Crystal & Method & Rh-F distance (reacting bond in the first reactant) [Å] & Rh-F Mayer bond order (reacting bond in the first reactant) & Hirshfeld charge on the Rh in the first reactant [e] & H-N distance (reacting bond in the second reactant) [Å] & H-N Mayer bond order (reacting bond in the second reactant) \\
\hline
protolysis reaction RhF$_6$(g) + (CH$_3$)$_3$CNH$_2$(g) → Rh((CH$_3$)$_3$CNH)F$_5$(g) + HF(g) & ωB97X-D3(BJ) & 1.81 & 0.90 & 1.05 & 1.02 & 0.99 \\